Calculated properties

The band of the symmetric Si-O stretch of O bonded to two Si (mixed with the skeletal bend at Si bonded to C, Cl and two O; the higher in wavenumber of 2 such; 3 modes per cell) at the reacting site after the step O-H* + O-Si(nPr)Cl2* → (O)2Si(nPr)Cl* + HCl (earlier: Si(nPr)Cl3 binds at O-H and loses Cl as HCl) on amorphous SiO2 surface model (OH coverage = 4.1 nm⁻²) (1.5 nm² surface cell) was studied in GGA-PBEsol (remark: such values missed their lab check in r2SCAN+rVV10; one small patch, and a learned potential made the glass; the product may have lower forms; less sure, as it couples to atoms that were held), where its harmonic wavenumber (intensity-weighted mean) equals 776 cm-1.